DFT results

A surface O atom (bonded to 5 Al; 2.2 Å below the adsorbate-free surface's top heavy atom; one of 2 alike) beside reacted SiF2 (split into Si (on O) and 2 × F (on Al)) on bare, unpassivated (0001) surface of the α polymorph of Al2O3 (coverage 0.73 per nm²) was studied in r²SCAN ΔSCF on r²SCAN+rVV10 geometries (remark: its lab check passed, but had no case like this; other products may be lower), where its core-level O 1s binding energy (from the vacuum level of the adsorbate-free surface, calibrated to one measured line) equals 535.71 eV, its core-level O 1s binding-energy shift (relative to the substrate's own line) equals 0.37 eV, its initial-state part of the O 1s shift (relative to the substrate's own line) equals 0.40 eV and its final-state (screening) part of the O 1s shift (relative to the substrate's own line) equals -0.03 eV.

Within HSE06-D3(BJ)//r²SCAN+rVV10, the ligand transfer F* + CCl4 → Cl* + CFCl3, which hands Cl to a top Zn atom (originally bonded to 4 F and 1 O) on fluorinated wurtzite ZnO(10-10), with 11.9 F per nm² (1.34 nm² cell) (remark: not checked against measurements; the surface is metastable, as it has a lower form) is found to have an adsorption energy before reaction (negative if bound) of -0.47 eV, a reaction energy (from the separated reactants to the adsorbed products, before desorption) of -0.49 eV and a reaction energy (from the separated reactants to the separated products, in the surface's lowest form found) of -0.88 eV.

Within r2SCAN, wurtzite GaN containing 4.17 at.% antimony relative to total cations (stress-free, one quasi-random Ga46Sb2N48 cell) (remark: not checked against measurements) is found to have a longitudinal sound speed along c at open circuit of 7.70 km/s.

Vacancy-assisted tantalum migration in MoSi2 (I4/mmm, No. 139) (on Mo's site, paired with a vacancy of Mo, rich limits set by the pure elements or spontaneous vacancies, ignoring other compounds) was studied in optB86b-vdW on r²SCAN geometries (remark: the same calculation in r2SCAN missed its lab check; may not be converged with the cell's size; a structure wasn't relaxed in its final electronic state; an upper bound; diffusion in real samples may be far faster), where its activation energy of diffusion with equilibrium vacancies (Mo-rich) equals 9.59 eV and its activation energy of diffusion with equilibrium vacancies (Si-rich) equals 8.21 eV.

Within r²SCAN+rVV10, WF6 adsorbed on a full inhibitor layer of butanethiol (bound by BuSH → C4H9S* + ½ H2; 5.6 per nm²) on clean TiN(100) (1.78 nm² cell) (remark: not checked against measurements; its electronic state is in doubt; the reference layer relaxed to a lower form) is found to have a molecular adsorption energy (negative if bound) of -0.48 eV.

Within vdW-DF2, AlH3(NMe3) adsorbed on bare Ru(0001) (coverage 0.99 per nm², intact) is found to have a shortest bond from adsorbate Al to surface Ru of 2.50 Å.

Within HSE06 on r²SCAN geometries, an O atom (bonded to 4 In at 2.08 to 2.27 Å) in amorphous In2O3 (defect-free, quenched sample 3) (remark: such values missed their lab check; a learned potential made the glass) is found to have a quadrupole coupling C_Q of ¹⁷O of -2.27 MHz.

A primary knock-on carbon atom in C (Fd-3m, No. 227) (bonded to 4 C, 184-atom cell at 0 K, kicked along [-1 0.19 0], 47° from pointing at a bonded neighbour, on a line that passes 0.7 Å from the C atom 3.5 Å ahead, one trajectory after a recoil of 35.7 eV) was studied in RPBE on r²SCAN geometries (remark: not checked against measurements; run without spin, though a magnetic state lies lower), where its energy stored in the relaxed damage equals 18.24 eV.

a single W adatom on Si(100)-(2×1), with one NH2 and one H on each dimer, and every NH2 on the same side of the row (including any reaction with the surface) was studied in HSE06+D3(BJ)//r²SCAN+rVV10 (remark: the same calculation in r2SCAN+rVV10 missed its lab check; an atom lies within the surface; it reacts with the surface, and a lower structure may well be missing), where its binding energy against the free atom (positive if bound) equals 4.40 eV.

An O atom (in OH; bonded to H, and to Si of the surface; accepting an H bond from O, donating an H bond to O) of reacted H2O (split into OH (on Si) and H (on O)) on dehydrated a-SiO2 (strained, exposed Si sites, 1.4 free OH nm⁻²) (coverage 0.69 per nm²) was studied in PBEsol ΔSCF on r²SCAN+rVV10 geometries (remark: not checked against measurements; one small patch, and a learned potential made the glass; the surface is metastable, as it has a lower form; other products may be lower), where its core-level O 1s binding-energy shift (relative to O bonded to 2 H in gaseous H2O) equals -1.03 eV.

Within r²SCAN-D4/SMD//B3LYP-D4, the rupture of the Si–N linkage of SiF3-N(SiH3)2, a molecular model of silicon nitride, by HF together with H3PO4 in aqueous medium (3 further explicit waters, etchant at 1 mol/L, its parts already together, associative path) (remark: this method missed its lab check) is found to have a Gibbs energy of the reactant complex relative to the separated reactants (25 °C) of 30.4 kJ/mol, a Gibbs energy of the first transition state relative to the separated reactants (Si-F forms and H transfer, 25 °C) of 29.2 kJ/mol, a Gibbs energy of the first intermediate relative to the separated reactants (adduct, 25 °C) of 1.6 kJ/mol, a Gibbs energy of the second transition state relative to the separated reactants (2 H transfers, 25 °C) of 19.1 kJ/mol, a Gibbs energy of the second intermediate relative to the separated reactants (adduct, 25 °C) of 4.2 kJ/mol and a Gibbs energy of the third transition state relative to the separated reactants (Si-O forms, 25 °C) of 13.0 kJ/mol.

Within RPBE on rescaled rev-vdW-DF2 geometries, the Al-terminated Al3Ta(110) slab with H substituted at one Al site 1.1 Å below the surface (H sits at the side of the vacancy, whose formation is included) (remark: the same calculation in rev-vdW-DF2 missed its lab check on pure metals) is found to have a substitution energy (H taken from gaseous ½ H2, Al returned to solid Al) of 1.86 eV and a segregation energy (from the like site 4.0 Å deep, negative if this site is favored) of 0.01 eV.

Within PBEsol ΔSCF on r²SCAN+rVV10 geometries, an O atom (in C10H14InO4; bonded to C and In; accepting an H bond from O; one of 4 alike) of the adsorbed product of the step O-H* + In(acac)3 → O-In(acac)2* + Hacac on amorphous InGaZnO4 with 6.9 OH per nm² (coverage 0.86 per nm²) (remark: not checked against measurements; one small patch, and a learned potential made the glass; the surface is metastable, as it has a lower form; the product may have lower forms) is found to have a core-level O 1s binding-energy shift (relative to O bonded to C and In in gaseous In(acac)3) of -0.41 eV.

Within harmonic transition-state theory on RPBE//rev-vdW-DF2, the reaction Cu(hfac)(vtms)* → Cu(vtms)* + hfac* on Al-terminated θ-CuAl2(001) precovered with 5.5 CH3 per nm² (1.83 nm² cell, hfac: hexafluoroacetylacetonate, vtms: vinyltrimethylsilane, SiC5H12) (remark: the surface itself rearranges; the layer rearranges into a higher form than its reference, and a lower one may exist; it may split as it lands; may be too fast, as any rise to the separated fragments isn't counted; the reactant is unbound in this method, so this means little) is found to have a log10 of the forward rate constant in s⁻¹ (200 °C) of 12.9, a log10 of the forward rate constant in s⁻¹ (300 °C) of 12.9 and a log10 of the forward rate constant in s⁻¹ (400 °C) of 12.9.

Within r2SCAN, N occupying the oxygen site in amorphous 5:1:6 In-Ga-Zn oxide (charge -1, as a nitride ion, with N bonded to Zn at 1.92 Å, Zn at 1.93 Å, Zn at 1.96 Å, In at 2.12 Å) (remark: a learned potential made the glass; in a larger cell the conduction band may take its electrons) is found to have a highest harmonic wavenumber of the defect's atoms, with the host held of 595 cm-1 and a Bader charge of that N of -1.51 e.

a Si_3≡Si• centre near the interface of SiO2 on Si0.75Ge0.25(001) strained to Si (0.8 Å into the Si0.75Ge0.25 from interface 2, total charge 0, reaction: Si-F + H2O → Si-OH + HF) was studied in r2SCAN (remark: one path at one site in one model; may include a change elsewhere in the stack; only H's modes are counted, with one too many at the saddle; not checked against measurements), where its zero-point correction to the forward barrier (with hydrogen) equals -0.028 eV, its zero-point correction to the forward barrier (with deuterium) equals -0.020 eV, its zero-point correction to the reverse barrier (with hydrogen) equals 0.019 eV, its zero-point correction to the reverse barrier (with deuterium) equals 0.014 eV, its zero-point correction to the reaction energy (with hydrogen) equals -0.047 eV and its zero-point correction to the reaction energy (with deuterium) equals -0.034 eV.

Within HSE06, interstitial F in amorphous In-Ga-Zn oxide (In:Ga:Zn = 1:3:2) (mean over 6 sites with 1 Ga + 1 Zn around the defect's anion, Fermi level at the conduction band minimum, against ½F2) (remark: a learned potential made the glass; not checked against measurements) is found to have a formation energy (charge -1) of -3.39 eV.

The reaction Hf(NMe2)4 → C8H23HfN4* + H* (by C-H scission; Hf(NMe2)4 = tetrakis(dimethylamido)hafnium) at a full inhibitor layer of aniline (bound by aniline → C6H6N* + ½ H2; 2.0 per nm²), less one molecule per cell, on bare Co(0001) (1.47 nm² cell, gas at 10 Pa) was studied in transition-state theory on optB88-vdW//r²SCAN+rVV10 (remark: not checked against measurements; with estimated vibrations), where its log10 of the rate constant of the reaction from the adsorbed state in s⁻¹ (250 °C) equals 3.6.

A surface Hf atom (bonded to 5 O, and to 2 Cl of the adsorbate; 0.7 Å below the adsorbate-free surface's top heavy atom) beside reacted TiCl4 (split into Cl3Ti (on Hf and O) and Cl (on Hf)) on clean monoclinic HfO2(001) surface (coverage 0.95 per nm²) was studied in r²SCAN ΔSCF on r²SCAN+rVV10 geometries (remark: its lab check passed, but had no case like this; the surface is metastable, as it has a lower form; other products may be lower; less sure for a transition metal in a compound), where its core-level Hf 4f7/2 binding-energy shift (relative to the substrate's own line) equals 0.09 eV, its initial-state part of the Hf 4f7/2 shift (relative to the substrate's own line) equals 0.05 eV and its final-state (screening) part of the Hf 4f7/2 shift (relative to the substrate's own line) equals 0.04 eV.

Within one-shot HSE06 on r²SCAN+rVV10 orbitals and geometries, a (100) slab in vacuum with 6 cation layers cleaved from bulk rock-salt MgO (space group Fm-3m) (bare) (remark: this method missed its lab check; the k-mesh can miss a band edge) is found to have an ionisation energy (from the bulk band edge, mean of both faces) of 6.24 eV.

the ligand redistribution IrH(CO)4(g) + SiH2Cl2(g) → IrCl(CO)4(g) + SiH3Cl(g) was studied in PW6B95-D3(BJ)//ωB97X-D3(BJ) (remark: not checked against measurements; part of the path wasn't followed, so the barrier may be higher), where its activation enthalpy at 298 K (from separated reactants, singlet path) equals 157.5 kJ/mol.

The reaction HCl(g) → HCl(surface, split or whole) on initially bare bixbyite Y2O3(111) surface at an adsorbed HCl coverage of 0.5 nm⁻² (1.94 nm² cell) was studied in HSE06//r²SCAN+rVV10 (remark: not checked against measurements), where its mean reaction energy (from zero up to this coverage) equals -3.23 eV.

Within r2SCAN, an O atom (bonded to 1 In and 2 Zn; to 1 In and 3 Zn without the defect; 2.52 Å from the defect) at an O vacancy holding one H (charge +1; as H on metal; the missing O was bonded to 2 In and 2 Zn; nearest metals In at 1.9 Å, Zn at 2.5 Å, In at 2.6 Å, Zn at 3.0 Å and Zn at 3.4 Å) in amorphous mixed oxide of indium, gallium and zinc in the atomic proportions 1:1:2 (remark: not checked against measurements; a learned potential made the glass; without the cell's charged background, about 0.2 eV higher per unit of positive charge; with the core hole its sign may differ) is found to have an initial-state O 1s binding-energy shift (relative to its element's mean in the defect-free film) of -0.37 eV and an initial-state O 1s binding-energy shift (relative to the same atom without the defect) of -0.20 eV.

the aqueous reaction HF + GeF3(SnH3) → GeF4 + SnH4 (undissociated molecules at 1 mol/L in pure water, no explicit solvent) was studied in LC-ωPBE-D3(BJ)/SMD//B3LYP-D4 (remark: checked against only a few measurements; the continuum hydrates HF too weakly), where its Gibbs energy of reaction at 25 °C equals 51.1 kJ/mol.